First-principles data

At the DFT-r2SCAN level, P substituting for Al at the Σ5 (310)[001] symmetric tilt grain boundary in θ-CuAl2 (1.1 solute atoms per nm²) (remark: not checked against measurements; may include another fault beside the boundary) shows a segregation energy from the same sort of site in bulk CuAl₂ (negative if bound) at the most stable site of -0.51 eV.